With PET-MAD-S 1.6 (machine-learned potential), we obtain for tetragonal PbGe3Te8 [P422] (remark: doubtful: the cell and its end members may not have kept one structure) an energy of mixing from PbTe2 and GeTe2 in the I4/mcm structure of 10.38 meV/atom.